Calculated properties

orthorhombic yttrium gallium aluminum silicide (Y2GaAl4Si) (space group Amm2, no. 38), +1.5% biaxial strain in the (001) plane by HSE06 hybrid DFT => density of states N(E) averaged over approximately EF ± 0.2 eV 0.198 states/eV per atom, mean in-plane stress σ∥ (positive = tensile) 1.016 GPa
orthorhombic niobium germanide (NbGe2) (space group Pnma, no. 62) by MACE-MPA-0 (machine-learned potential) => enthalpy of formation -0.3 eV per atom; vs measured: NbGe2 (hexagonal, P6222): formation enthalpy = -87.1 kJ/mol (298 K, derived from disproportionation temperature and thermodynamic data)
CrTeBr (space group C2/m) by HSE06 hybrid DFT (remark: doubtful) => hole effective mass (harmonic mean over directions) 0.549 m₀
Sn4SiC3 (space group R3m) by HSE06 hybrid DFT => calculated band gap Eg 0.0 eV
monoclinic BeSnPBi (space group Cc, no. 9) by r2SCAN meta-GGA => average Bi-site bond length (2 nearest neighbors) 2.564 Å
Ti2WC2 (space group P4/mbm) by r2SCAN meta-GGA => calculated band gap Eg 0.0 eV
cubic Hf-Fe-Rh-In compound HfFeRhIn (space group F-43m, no. 216), on the lattice of HfFeRhAl by SCAN => density of states N(E) averaged over approximately EF ± 0.2 eV 0.122 states/eV per atom, highest spin magnetic moment among all atomic sites 0.246 Bohr magnetons
trigonal vanadium chromium ruthenium nitride (V2CrRuN4) (space group P3m1, no. 156), -3.6% uniaxial strain along [1-100], other dimensions held by r2SCAN meta-GGA => density of states N(E) averaged over approximately EF ± 0.2 eV 0.555 states/eV per atom, E_strain 22.28 meV atom⁻¹, longitudinal stress in uniaxial tension (+) or compression (−) -23.19 GPa